{"compound": "BiCdO2Cl", "space_group": "P21/m", "method": "SCAN", "formation energy [eV/atom]": -1.3}